rhombohedral LAO (space group R-3c), aluminum-site cobalt, net magnetization 2 μB (q = 0), 3 μB (q = -1), metastable geometry for q = 0 by HSE06 (remark: a lower electronic state was found; such barriers missed their lab check, and real ones can be far lower) -> classical capture barrier from the configuration-coordinate curves (electron capture at charge 0) 0.92 eV, Marcus capture barrier (electron capture at charge 0) 0.99 eV, classical capture barrier from the configuration-coordinate curves (hole capture at charge -1) 0.20 eV, Marcus capture barrier (hole capture at charge -1) 0.15 eV
NH2 adsorbed on Ge(110)-(1×1)-H with monolayer H termination of the top Ge atoms, not dissociated, surface concentration 0.74E14 cm-2 by RPBE-D3//r2SCAN+rVV10 (remark: not checked against measurements; at best metastable, as a reacted form is lower in r2SCAN+rVV10; a bond of the surface opens) -> adsorption energy (negative if bound) -1.07 eV
β-Ga2O3 (010) surface without adsorbates, Cl atom (in Cl3Hf; bonded to Hf) of reacted HfCl4 (split into Cl3Hf (on Ga and O) and Cl (on Ga)), surface coverage 0.73 nm⁻² by r2SCAN ΔSCF on r2SCAN+rVV10 geometries (remark: its lab check passed, but had no case like this; the surface is metastable, as it has a lower form; other products may be lower) -> core-level Cl 2p3/2 binding energy (from the vacuum level of the adsorbate-free surface, calibrated to one measured line) 203.72 eV
amorphous oxide with a metal composition of In:Ga:Zn = 3:1:2, O atom (neighbours Ga at 1.92 Å (which has 5 O), Zn at 2.07 Å (4 O), In at 2.12 Å (4 O), Zn at 2.25 Å (5 O); 3.31 Å from the defect) at an O vacancy (charge 0; the missing O was bonded to 3 In; nearest metals In at 1.9 Å, In at 1.9 Å, In at 2.3 Å, Zn at 3.5 Å and Zn at 3.5 Å) by r2SCAN ΔSCF (remark: not checked against measurements; a learned potential made the glass) -> core-level O 1s binding-energy shift (relative to its element's mean in the defect-free film) 0.41 eV
amorphous Ga-Zn oxide (Ga:Zn = 5:1), Ga atom (neighbours O at 1.87, 1.89 and 1.92 Å; H at 1.81 Å; nearest metal Ga at 2.62 Å; 1.58 Å from the defect) at an O vacancy holding one H (charge 0; as H on metal; the missing O was bonded to 2 Ga and 1 Zn; nearest metals Ga at 1.6 Å, Ga at 1.9 Å, Zn at 2.3 Å, Ga at 3.0 Å and Ga at 3.3 Å) by LAK on r2SCAN geometries (remark: not checked against measurements; a learned potential made the glass; the isotropic part lacks core polarization; this form is never the stable one in HSE06) -> isotropic ⁶⁹Ga hyperfine coupling 506 MHz, principal ⁶⁹Ga hyperfine value (smallest in size) 460 MHz, principal ⁶⁹Ga hyperfine value (middle in size) 471 MHz, principal ⁶⁹Ga hyperfine value (largest in size) 585 MHz
vacancy-compensated Tm-doped ZrO2 in the antipolar Pbca structure, 18.8% Tm on cation sites, 4.69% V_O on O sites, zero pressure, one Zr26Tm6O61 SQS by LDA (remark: not checked against measurements; a more distorted form of the stress-free antipolar phase is lower) -> shortest edge of the pseudocubic cell 5.080 Å, middle edge of the pseudocubic cell 5.082 Å, longest edge of the pseudocubic cell 5.166 Å
one Sc atom on free-standing monolayer 1T-HfSe2 with one Se vacancy in the upper face, where it lands from below by r2SCAN+rVV10 (remark: this method missed its lab check) -> height above the sheet's mid-plane -2.38 Å
4H-silicon carbide, silicon-site aluminum neighboring silicon-site beryllium, 4H polytype, charge -1, spin 1, on the hexagonal site of Si and the hexagonal site of Si, about C1 symmetry by PBEsol on HSE06 geometries (remark: the ground state is unsure) -> net spin on all the Al atoms 0.03 electrons, net spin on all the Be atoms 0.09 electrons, net spin on all the C atoms 1.74 electrons, net spin on all the Si atoms 0.13 electrons